{"compound": "RuRhAl2", "space_group": "P4/mmm", "method": "r2SCAN meta-GGA", "electronic density of states at the Fermi level N(EF) [per eV per atom]": 0.29}
{"compound": "YIrGe", "space_group": "P-62m", "method": "r2SCAN meta-GGA", "electronic density of states at the Fermi level N(EF) [per eV per atom]": 0.27}
{"compound": "MgPt₅P", "space_group": "P4/mmm", "method": "r2SCAN meta-GGA", "electronic density of states at the Fermi level N(EF) [per eV per atom]": 0.39}
{"compound": "Pd5PtCu4", "space_group": "P4/mmm", "method": "r2SCAN meta-GGA", "electronic density of states at the Fermi level N(EF) [per eV per atom]": 0.79}